compound & symmetry & method & result & experiment \\
\hline
Se & No. 9 & r²SCAN+rVV10 & formation energy relative to the convex hull 102 meV per atom; E$_{coh}$ 2.60 eV atom⁻¹; D$_{calc}$ 3.78 g/cm3 & Se (P3121): cohesive energy = 223.4 kJ/mol, or 2.315 eV per atom (atomization enthalpy at 298 K); Se (grey, P3121): density = 4810 kg/m³ \\
ZnSbF6 & R-3 & r2SCAN meta-GGA & number of 2p electrons per fluorine atom in filled states 5.6; DOS-weighted average of E − E$_{F}$ over occupied F 2p states -5.86 eV & - \\
Mn$_{4}$Ga$_{2}$CN & No. 164 & r2SCAN meta-GGA & first-neighbor distance r(Mn–C) 2.00 Å; first-neighbor distance r(Mn–N) 2.02 Å; first-neighbor distance r(Mn–Ga) 2.66 Å & - \\
BaTiPt & No. 129 & r2SCAN meta-GGA & CIELAB lightness 74; CIE 1976 a* coordinate -9; b* value 6; CIE 1976 a,b chroma 11 & - \\
thortveitite-type Sc$_{2}$Ge$_{2}$O$_{7}$ & - & r2SCAN meta-GGA & B/G ratio 2.56; v$_{l}$ 7.49 km/s; shear sound velocity 3.80 km/s; mean acoustic wave velocity 4.26 km/s; Debye temperature θ$_{D}$ 546 K; κ$_{L}$,min 1.6 W/mK & - \\
Sc$_{5}$ZrIr$_{6}$ & No. 71 & r2SCAN meta-GGA & E$_{f}$ -1.1 eV atom⁻¹ & - \\
Ba$_{2}$BiMnO$_{6}$ & No. 225 & HSE06 hybrid DFT & max abs(m) in Mn atomic spheres 3.16 Bohr magnetons & - \\
MnGa$_{2}$I$_{8}$ & No. 12 & r²SCAN+U+rVV10 & density of states effective mass for electrons 0.93 m_e; conduction band effective density of states N$_{c}$ at 300 K 2.3e+19 cm⁻³; energy distance to the next-lowest conduction band with the same spin orientation 0.49 eV; m$_{h}$* 4.0 m_e; hole density-of-states effective mass 6.6 m_e; effective valence band density of states (300 K) 4.3e+20 cm⁻³ & - \\